ωB97X-D3(BJ) predicts that gaseous benzotriazole has a shortest N-N bond length of 1.278 Å and a longest N-N bond length of 1.349 Å. ωB97X-D3(BJ) gives gaseous HN3⁺ (doublet, cation of: hydrazoic acid) a shortest N-N bond length of 1.111 Å, a longest N-N bond length of 1.279 Å and a N-H bond length of 1.041 Å.